DFT results

Formula, Space group, Functional, Result
K4CeY3S8, R-3m, r2SCAN+rVV10, magnetic polarization J 0.028 T
Zr₂CrB₆, P6/mmm, r²SCAN, magnetic polarization J 0.30 T; spin polarization at the Fermi level 52 %
Th(BH₄)₃, Fm-3c, r²SCAN, magnetic polarization J 0.056 T; spin polarization at the Fermi level 54 %
PaHSeCl, R3m, r2SCAN+rVV10, magnetic polarization J 0.14 T; spin polarization at the Fermi level 100 %